## adsorbed Ti(NH2)F4 on N/Ti-terminated TiN(100)
RPBE//rev-vdW-DF2 results
remark: the same calculation in rev-vdW-DF2 missed its lab check
formation energy (against Ti(s), HF(g), NH3(g) and H2(g)): -7.82 eV